DFT results

Crystal & Case & Method & Remark & Smallest bond length between Al of the adsorbate and Ir of the surface [Å] & Minimum Al(ads)-Al(surf) bond distance [Å] & Smallest bond length between H of the adsorbate and Al of the surface [Å] & Aluminum–carbon bond length in the adsorbate [Å] & Carbon–hydrogen bond length in the adsorbate [Å] & Aluminum–hydrogen bond length in the adsorbate [Å] \\
\hline
adsorbed AlH(CH$_3$) on IrAl(110) (mixed Al/Ir termination, Al precoverage 3.9 nm⁻²) & 1.02 nm² cell & rev-vdW-DF2 & an adsorbed state may be short-lived & 2.58 & 2.62 & 1.83 & 1.98 & 1.10 & 1.73 \\